DFT results

Si₂CO₆ [C222, No. 21] / PBE+D3 (remark: doubtful: it includes the strain energy of another functional's geometry) / enthalpy of mixing ΔH_mix from the P6222 end members SiO₂ and CO₂: -9.560 meV per atom